{"formula": "Al3Cu2Sr", "sg": "Cmcm, #63", "xc": "r²SCAN+D3(BJ)-ATM+SOC", "near-Fermi-level density of states (DOS, window half-width ≈ 0.4 eV) [states/eV per atom]": 0.214}
{"formula": "rock-salt CdSe", "case": "ruthenium-on-cadmium substitution, 6.25% Ru doping", "xc": "DFT-PBEsol", "near-Fermi-level density of states (DOS, window half-width ≈ 0.4 eV) [states/eV per atom]": 0.250}